With DFT-r2SCAN, we obtain for the neutral point defect S_C in trigonal Y4CNS2 [#164] (supercell of 32 atoms) an electronic density of states near the Fermi level (within about 0.4 eV) of 0.294 states/eV per atom.

With DFT-PBEsol, we obtain for the point defect Sr_Mo in gamma-molybdenum monocarbide (1 of 18 replaced) an electronic density of states near the Fermi level (within about 0.4 eV) of 0.390 states/eV per atom.

With DFT-PBEsol, we obtain for trigonal Fe7Ni2 [#164] an electronic density of states near the Fermi level (within about 0.4 eV) of 1.106 states/eV per atom, a spin polarization near the Fermi level of -44.38 % and a maximum spin magnetic moment on a single atom of 2.673 μB.

With DFT-HSE06, we obtain for monoclinic ordered PbSnSe0.5Te1.5 [#12] (remark: doubtful: it includes the strain energy of another functional's geometry) an enthalpy of formation of -0.39 eV per atom.

With vdW-DF2, we obtain for the point defect N_S (site 1 of 8) in trigonal Hf2ZrNbS8 [#156] (1 of 24 replaced) (remark: doubtful: it includes the strain energy of another functional's geometry) a ΔE_sub of 1.28 eV.

Calculations on the neutral point defect Pt_Rh in orthorhombic CdPtRh2O6 [#65] (supercell of 30 atoms) with DFT-r2SCAN yield a mean outward relaxation of the nearest neighbours around the defect of 0.015 angstrom and a largest displacement magnitude among host-lattice atoms of 0.056 angstrom.

Calculations on rhombohedral Au4In5Sn3 [#160] with SevenNet-0 (machine-learned potential) yield a Hill shear modulus of 6.46 GPa, a Hill-averaged Young's modulus of 18.55 GPa, a single-crystal elastic constant C11 of 56.60 GPa, a single-crystal elastic constant C12 of 43.55 GPa, a single-crystal elastic constant C13 of 44.87 GPa and a single-crystal elastic constant C33 of 56.06 GPa.

Calculations on the point defect Ba_Fr in trigonal Fr2LiAlF6 [#164] (1 of 6 replaced) with DFT-r2SCAN yield an a-axis length of 6.405 angstrom and a cell length c of 5.101 angstrom.

Calculations on the (010) surface of InBiS2 [C2/m] (7.4 Å film) with DFT-HSE06 yield a computed minimum direct energy gap of 0.605 eV.

Calculations on Ag4Cd2Si2SeSTe6 [P1] with DFT-r2SCAN yield a hole effective mass m_h* harmonically averaged over directions of 0.335 m₀ and a ΔH_mix relative to Ag2CdSiSTe3 (P1) and Ag2CdSiSeTe3 (P1) of -3.351 meV per atom.

Calculations on the point defect Br_S (site 2 of 2) in orthorhombic selenium monosulfide [#19] (1 of 16 replaced) with rVV10 yield a ΔE_sub of 0.40 eV.

Calculations on the point defect Pd_Pt (5-fold site) in orthorhombic LaPt2Ga [#62] (1 of 16 replaced) with DFT-PBEsol yield an electronic density of states near the Fermi level (within about 0.4 eV) of 0.506 states/eV per atom.

With DFT-HSE06, we obtain for the (010) surface of orthorhombic Au3Sb2 [#55] (thickness t = 8.4 Å) an electronic density of states near the Fermi level (within about 0.2 eV) of 0.330 states/eV per atom.

With DFT-HSE06, we obtain for the point defect Ag_Zn (site 6 of 6) in triclinic CuZn3InS5 [#1] (1 of 12 replaced) (remark: doubtful: the run may have ended in a false, metastable or unconverged electronic or spin state) a computed max. energy gap near E_F of 2.090 eV and a computed HOMO-LUMO gap of 0.000 eV.

With DFT-r2SCAN, we obtain for the (101) surface of tetragonal Ta4Rh5In [#123] (thickness t = 8.5 Å) a computed E_gap of 0.00 eV.

Calculations on the point defect S_P in chalcopyrite-type BeSiP2 (1 of 32 replaced) with DFT-HSE06 yield a computed max. energy gap near E_F of 1.734 eV and a computed HOMO-LUMO gap of 0.000 eV.

Calculations on tetragonal MoRh2Zn [#123] with PET-OMAD-S (machine-learned potential) yield a Hill shear modulus of 107.8 GPa, a Hill-averaged Young's modulus of 277.6 GPa, a single-crystal elastic constant C11 of 377.8 GPa, a single-crystal elastic constant C12 of 121.0 GPa, a single-crystal elastic constant C13 of 170.8 GPa and a single-crystal elastic constant C33 of 285.8 GPa.

Calculations on Ag2CuAl2 [R-3m] with DFT-HSE06 yield an electronic density of states near the Fermi level (within about 0.2 eV) of 0.234 states/eV per atom.

Calculations on trigonal SrRuOsO6 [#149] with DFT-r2SCAN (remark: doubtful) yield an a-axis length of 5.250 angstrom and a cell length c of 5.229 angstrom.

Calculations on the (010) surface of Cu2ZnSiS3Te [Cm] (7.5 Å film) with DFT-PBEsol yield a computed minimum direct energy gap of 1.815 eV.

With DFT-r2SCAN, we obtain for Re substituting for Mg in akimotoite (MgSiO3) [R-3] (1 in 14) a total spin magnetic moment of the cell of 1 μB.

Calculations on monoclinic Pb6S2SeTe3 [#5] with RS-DDH yield a computed max. energy gap near E_F of 0.777 eV and a computed HOMO-LUMO gap of 0.777 eV.

With DFT-HSE06, we obtain for the (10-10) surface of hexagonal TiTaAl [#194] (thickness t = 3.9 Å) an electronic density of states near the Fermi level (within about 0.2 eV) of 0.748 states/eV per atom.

Calculations on tetragonal ZrMoN [#129] with DFT-PBEsol yield an electronic density of states near the Fermi level (within about 0.2 eV) of 0.443 states/eV per atom.